First-principles data

At the PBEsol ΔSCF on r2SCAN+rVV10 geometries level, a surface Si atom (bonded to 3 Si, and to C of the adsorbate; 1.9 Å below the adsorbate-free surface's top heavy atom) beside reacted Hf(MeCp)2Me(OMe) (split into C13H17ClHfO (with Cl from the slab, with no bond to the surface) and CH3 (on Si)) on Si(100)-(2×1), with one Cl on each dimer atom (coverage 0.42 per nm²) (remark: its lab check passed, but had no case like this; other products may be lower) shows a Si 2p3/2 BE (vs. E_vac of the adsorbate-free surface, one-point calibration to experiment) of 105.08 eV and a silicon 2p3/2 core-electron binding energy shift (ΔCEBE) from the same level in the substrate of 0.07 eV.

According to r2SCAN+rVV10, one NH3 molecule in amorphous SiOₓ with x = 1.5 (modelled as Si44O66) (at one cell's lowest site, centred 2.84 Å from the nearest atom of the undisturbed glass, closest contact H to O 2.22 Å) (remark: not checked against measurements; the glass is a bond-switching model) has an E_sol (vs. free gas, < 0 if bound) of -0.66 eV and an E_sol(with ZPE) − E_sol(without ZPE) of 0.09 eV.

According to DFT-r2SCAN, a single additional Sn atom in TiAlN2 (I41/amd) (ordered alloy, replacing one Al, which is displaced (kick-out)) has a Sn Bader charge of 2.23 e, a μ(Sn) of 0 μ_B, a V_rel of 29.5 Å^3 and a shortest Sn-N interatomic distance of 2.08 Å.

According to DD-PBE0 on HSE06 geometries, the O–vacancy complex (ON–VB) in boron nitride (BN) (F-43m) (charge 0, spin 1, about C3v symmetry, nucleus: O with 3 B at 1.53 Å, part of the defect, 2.8 Å from the atom with the most spin) has an isotropic part of the ¹⁷O hyperfine tensor of 3.89 MHz, an anisotropic part b of the ¹⁷O hyperfine interaction (A∥ = a_iso + 2b) of 0.07 MHz, an oxygen-17 quadrupole coupling constant (QCC) of 8.27 MHz and a net unpaired spin inside the atomic Voronoi polyhedron of 0.002 electrons.